Simulation summary

When the band of the O-H stretch of weakly hydrogen-bonded OH bonded to Si (one mode per cell) at the reacting site after the step O-H* + SiMe2(NMe2)2 → O-SiMe(NMe2)2* + CH4 on α-cristobalite SiO2(101) with 4.9 single silanols per nm² (1.6 nm² cell) is calculated with GGA-PBEsol (remark: the product may have lower forms), the bond length averaged over the stretching bonds is 0.980 angstrom.